Simulation summary

* trigonal Sr3RhTi2O9 [P-3m1, No. 164]: r2SCAN Drude plasma energy ħΩ_p 1.55 eV, rms Fermi velocity ⟨v_F²⟩^(1/2) 2.03 ×10⁵ m/s, electrical resistivity times electron MFP 43.7 ×10⁻¹⁶ Ω m², lowest Drude plasma frequency 0.80 eV, ωp,max 1.81 eV, product of bulk resistivity and mean free path (ρ0λ) along the optimal axis 32.0 ×10⁻¹⁶ Ω m²
* orthorhombic RhAs [Pnma, No. 62]: r2SCAN (remark: metallic, and in good metals electrons carry most of the heat) Wiedemann–Franz estimate of κe at T = 300 K 13 W m⁻¹ K⁻¹, Pugh ratio (K/G) 2.49, compressional wave velocity 5.28 km/s, shear wave velocity 2.70 km/s, mean sound velocity vm 3.02 km/s, Debye characteristic temperature 360 K, amorphous limit of the lattice thermal conductivity 0.95 W m⁻¹ K⁻¹
* rhombohedral Ti2SnP [R3m, No. 160], 119Sn Mössbauer spectrum: r2SCAN chemical isomer shift of tin relative to SnO2 or CaSnO3 2.06 mm/s, electric quadrupole splitting at the tin nucleus 2.05 mm/s, electric field gradient Vzz at Sn -24.7 ×10²¹ V/m², Sn-site field-gradient asymmetry parameter 0.00
* Ta6MoMn5 [Cmmm]: r2SCAN D(EF) with spin-orbit interaction 0.39 per eV per atom
* C22H32Cl2Cu2N6O10 [P-1]: r2SCAN+rVV10 nearest-neighbour bond length d(N–H) 1.02 Å, nearest-neighbour bond length d(H–C) 1.08 Å, nearest-neighbour bond length d(N–C) 1.29 Å, nearest-neighbour bond length d(C–O) 1.30 Å, minimum C–C interatomic distance 1.38 Å, nearest-neighbour bond length d(O–Cl) 1.45 Å
* Zr2Co [I4/mcm]: r2SCAN Drude plasma energy ħΩ_p 2.61 eV, rms Fermi velocity ⟨v_F²⟩^(1/2) 2.38 ×10⁵ m/s, electrical resistivity times electron MFP 18.7 ×10⁻¹⁶ Ω m², lowest Drude plasma frequency 2.59 eV, ωp,max 2.64 eV, product of bulk resistivity and mean free path (ρ0λ) along the optimal axis 18.6 ×10⁻¹⁶ Ω m²
* hexagonal TaFeSi [P-62m, No. 189]: r2SCAN electric field gradient Vzz at Ta 6.04 ×10²¹ V/m², Ta-site field-gradient asymmetry parameter 0.78, abs(CQ) for Ta 463 MHz, highest nuclear quadrupole resonance frequency of tantalum 92.7 MHz, electric field gradient Vzz at Fe -1.50 ×10²¹ V/m², Fe-site field-gradient asymmetry parameter 0.81
* tetragonal Hf4IrCu [P4/mmm, No. 123]: r2SCAN D(EF) with spin-orbit interaction 0.44 per eV per atom, E_coh (SOC) 6.16 eV per atom
* cubic MoFe4Ir [F-43m, No. 216]: r2SCAN average Mo Bader charge 0.71 e, average Fe Bader charge 0.08 e, average Ir Bader charge -1.04 e
* monoclinic Ce5CmN6 [C2/m, No. 12]: r2SCAN average Ce Bader charge 1.77 e, average Bader charge of Cm 1.68 e, average N Bader charge -1.76 e
* monoclinic K3TlAc2O6 [C2/m, No. 12]: r2SCAN energy above hull (E_hull) 48 meV per atom, E_coh 4.59 eV per atom, mass density 6.46 g/cm^3, formation energy with SOC -2.188 eV per atom
* rhombohedral Y2Mn2Co15 [R-3m, No. 166]: r2SCAN minimum Co–Co interatomic distance 2.38 Å, nearest-neighbour bond length d(Mn–Co) 2.52 Å, nearest-neighbour bond length d(Y–Co) 2.89 Å
* hexagonal ErSi2: r2SCAN (remark: elastically unstable) mass density 6.69 g/cm^3; vs expt.: density 7.257 g/cm³ (X-ray)
* orthorhombic BaRhAs2 [Fmm2, No. 42]: r2SCAN mean Bader basin volume V_Bader of Ba 27.0 Å³, mean Bader basin volume V_Bader of Rh 18.4 Å³, mean Bader basin volume V_Bader of As 25.9 Å³
* BiAs2S4 [P1]: r2SCAN+rVV10 pressure coefficient of the band gap dE_g/dP -84.2 meV/GPa, calculated change in band gap per unit volumetric strain 1.84 eV, calculated slope of the minimum direct gap vs. ln(V/V0) 1.04 eV, K 21.8 GPa
* tetragonal Sr2Ag4ZnSn3 [P-4m2, No. 115]: r2SCAN DOS(EF) 0.44 per eV per atom